Computed values

Crystal & Symmetry & Method & Computed band gap [eV] \\
\hline
rhombohedral Fe2ZnC & #166 & HSE06 hybrid DFT & 0.0 \\